First-principles data

Within scalar-relativistic r²SCAN, an isolated neutral Tc–Ta atom pair (lowest electronic state found, interaction energy divided by the bare nuclear Coulomb repulsion) (remark: not checked against measurements; r2SCAN's free Tc atom has a configuration that isn't the lowest in CCSD(T); lacks spin-orbit coupling, which matters here) is found to have a Coulomb screening function at an internuclear distance of 1.8 Å of -0.000165 and a Coulomb screening function at an internuclear distance of 2 Å of -0.000223.

alpha-Ti [P6_3/mmc, hexagonal] (after r2SCAN structural relaxation) was studied in DFT (r2SCAN) (remark: the lattice has imaginary phonons at 295 K in one or more functionals), where its resistivity–mean free path product for transport along a, constant-λ approximation equals 12.9 ×10⁻¹⁶ Ω m², its ρλ along the c axis at constant λ equals 10.4 ×10⁻¹⁶ Ω m² and its ratio λ/⟨σ⟩ of mean free path to direction-averaged conductivity (constant λ) equals 11.9 ×10⁻¹⁶ Ω m².

InMe3 adsorbed on bare Pd(111) (coverage 0.95 per nm², reacted: split into InCH3 (on Pd) and 2 × CH3 (on Pd), 2 In-C bonds opened) was studied in rev-vdW-DF2 (remark: the same calculation in r2SCAN+rVV10 missed its lab check), where its reactive adsorption energy relative to the gas-phase molecule (negative = exothermic) equals -3.12 eV.

hydrogen interstitial in melt-quenched amorphous InGaZnO4 (3 K/ps) was studied in HISS (remark: a learned potential made the glass; not checked against measurements; some of its traps are shallow in r2SCAN, and may ionise in a larger cell), where its sample-to-sample standard deviation of the +1/-1 charge-state transition level, between the ground-state sites of each charge equals 0.14 eV.